Calculated properties

Compound; Symmetry; Case; Theory; Remark; Result
BN; F-43m; interstitial H next to interstitial H, in its lowest form at each charge; DD-r2SCAN; "the pair may not be bound; not checked against measurements"; "trace of the relaxation volume tensor for q = +2, EF at the VBM 8.1 Å3; relaxation volume ΔV_rel of the +2 charge state, Fermi energy at the conduction band edge 9.3 Å3; minimum dE_f/dε over defect orientations for biaxial tensile strain in the (001) plane, q = +2, EF at the VBM -334 meV/%; maximum dE_f/dε over defect orientations for biaxial tensile strain in the (001) plane, q = +2, EF at the VBM -304 meV/%; minimum ∂E_form/∂ε over orientations, uniaxial tension along [110] with lateral relaxation, charge state +2, Fermi level at Ev -239 meV/%; formation energy change per unit tensile strain under [110] uniaxial stress, highest value over orientations, q = +2, EF at the valence band maximum -69 meV/%"
Ni2Si (dinickel silicide); No. 62; one F atom captured by the Si monovacancy, F next to 10 Ni; r²SCAN; rough, from a coarse k-mesh; V_rel -0.4 Å3
beta-trisilicon tetranitride; -; palladium interstitial (Pd_i), in the lowest form on its migration path; r²SCAN; not checked against measurements; defect relaxation volume for q = 0 3.1 Å3
monoclinic HfO2; P21/c; C on O's site next to interstitial Li, in its lowest form at each charge; r²SCAN; not checked against measurements; "trace of the relaxation volume tensor for q = +1, EF at the VBM 9.9 Å3; relaxation volume ΔV_rel of the +1 charge state, Fermi energy at the conduction band edge 10.8 Å3; dΔE_f/dε for (001) in-plane biaxial strain (positive in tension), q = +1, εF = 0 at the VBM -37 meV/%; strain derivative of the defect formation energy under uniaxial tension along [100], charge state +1, Fermi level at the VBM 25 meV/%"
rock-salt titanium(IV) carbide; -; titanium vacancy defect (VTi); RPBE; not checked against measurements; "V_rel -0.5 Å3; dE_f/dε for biaxial strain in the (001) plane, tension positive 10 meV/%; strain derivative of the defect formation energy under uniaxial tension along [100] 4 meV/%"
AlN (aluminium nitride); -; titanium on the aluminum site (TiAl), in its lowest form at each charge; HSE; not checked against measurements; "defect relaxation volume for q = 0 4.8 Å3; slope of the defect formation energy versus biaxial strain in the (001) plane (tensile positive) for charge state 0 -143 meV/%; dE_f/dε for uniaxial stress ∥ [100] (ε > 0 in tension, q = 0, min. over orientations) -56 meV/%; strain derivative of the defect formation energy for uniaxial stress along [100] (tensile strain positive), charge state 0, maximum over defect orientations -39 meV/%"
Si (elemental silicon); -; substitutional sulfur impurity (SSi), in its lowest form at each charge; HSE; -; "trace of the relaxation volume tensor for q = +1, EF at the VBM -0.3 Å3; relaxation volume ΔV_rel of the +1 charge state, Fermi energy at the conduction band edge -3.2 Å3; dΔE_f/dε for (001) in-plane biaxial strain (positive in tension), q = +1, εF = 0 at the VBM 2 meV/%; strain derivative of the defect formation energy under uniaxial tension along [110], charge state +1, Fermi level at the VBM 1 meV/%"
ZrSiO4 (zirconium(IV) silicate); No. 141; oxygen divacancy (VO–VO), in its lowest form at each charge; HSE; not checked against measurements; "defect relaxation volume for q = 0 -4.0 Å3; slope of the defect formation energy versus biaxial strain in the (001) plane (tensile positive) for charge state 0 18 meV/%; dE_f/dε for uniaxial stress ∥ [100] (ε > 0 in tension, q = 0, min. over orientations) 8 meV/%; strain derivative of the defect formation energy for uniaxial stress along [100] (tensile strain positive), charge state 0, maximum over defect orientations 9 meV/%"